With DFT (PBEsol), we obtain for F10GeIn2Pb [C2, no. 5] a CBM effective mass of 0.61 m_0.
With DFT-LDA, we obtain for dilithium cyanamide (Li2CN2) [I4/mmm, no. 139] a CBM effective mass of 0.70 m_0.